Simulation summary

At the DD-RSH-CAM level, an As interstitial in zinc-blende ZnSe (F$\bar{4}$3m) (remark: the guest may have taken a host atom's site) shows a distance from the As atom to its nearest neighbour, Se (charge +3) of 2.44 Å. At the r2SCAN+rVV10 level, an As interstitial in cristobalite-like GeSe$_{2}$ (I$\bar{4}$2d) (remark: this charge state isn't settled) shows a distance from the As atom to its nearest neighbour, Se (charge 0) of 2.38 Å, a distance from the As atom to its nearest neighbour, Ge (charge -1) of 2.43 Å and a distance from the As atom to its nearest neighbour, Ge (charge -2) of 2.43 Å. At the HSE level, an As interstitial in cadmoselite (CdSe) (remark: this charge state isn't settled) shows a distance from the As atom to its nearest neighbour, Se (charge +3) of 2.46 Å, a distance from the As atom to its nearest neighbour, Cd (charge +1) of 2.46 Å, a distance from the As atom to its nearest neighbour, Se (charge 0) of 2.39 Å and a distance from the As atom to its nearest neighbour, Se (charge -1) of 2.39 Å. At the r2SCAN+rVV10 level, an As interstitial in 2H-WSe$_{2}$ (P6$_{3}$/mmc) shows a distance from the As atom to its nearest neighbour, Se (charge +2) of 2.58 Å, a distance from the As atom to its nearest neighbour, Se (charge 0) of 2.17 Å and a distance from the As atom to its nearest neighbour, Se (charge -1) of 2.18 Å.